Calculated properties

When the (10-10) face of TaNb₂N₃ (R32, no. 155) (5.9 Å film) is calculated with DFT (PBEsol), the electron work function is 4.1 eV.